[LAK + a wind-force scattering model] orthorhombic NiAl3 [Pnma, no. 62], migration of a lattice Al atom into a neighboring V_Al site, 2.78 Å hop from Al Wyckoff site 4c to Al Wyckoff site 8d, fractional displacement (0.16, 0.19, 0.45) (remark: the same calculation in r2SCAN missed its lab check; its sign is often wrong in transition metals): electron-wind coefficient K, the wind's effective charge times the resistivity (negative if pushed along the electron flow) (current along the jump) = -152 μΩ cm